* amorphous InGaZnO₄ generated with a cooling rate of 270 K/ps, In atom (bonded to 6 O; to 5 O without the defect; 2.48 Å from the defect) at interstitial H (charge -1; as a hydroxyl; nearest metals Zn at 2.3 Å, In at 2.5 Å, In at 2.6 Å, In at 2.7 Å and In at 2.9 Å): r2SCAN (remark: not checked against measurements; a learned potential made the glass; metals trap two of the electrons, and in HSE06 such forms are almost never as stable as charge +1; without the cell's charged background, about 0.2 eV higher per unit of positive charge; with the core hole its sign may differ) initial-state In 1s binding-energy shift (relative to its element's mean in the defect-free film) 0.15 eV, initial-state In 1s binding-energy shift (relative to the same atom without the defect) -0.39 eV
* electron-impact cracking of NH₂Br gas to NHBr⁺ + H + 2e⁻: r2SCAN-D4//ωB97X-D3(BJ) (remark: not checked against measurements; a ground state's spin is unsure) thermochemical threshold energy at 0 K 13.81 eV
* Si dangling bond (Si_3≡Si•) with added Cl near the HfO₂/Si(001) interface, 0.6 Å inside the Si from interface 1, where its top (001) surface meets HfO₂: r2SCAN (remark: one site in one model; the site was built around H, so may be tight; a lower structure may be missing; not checked against measurements) passivation reaction energy (negative if exothermic) exchanging atoms with Cl2 molecules (Fermi level at mid-gap of Si) -1.88 eV, passivation reaction energy (negative if exothermic) from HCl, releasing 1/2 H2 (Fermi level at mid-gap of Si) -0.91 eV
* electron-impact cracking of MoOCl₃ gas to MoOCl₂⁺ + Cl + 2e⁻: ωB97M-V//ωB97X-D3(BJ) (remark: not checked against measurements) thermochemical threshold energy at 0 K 12.56 eV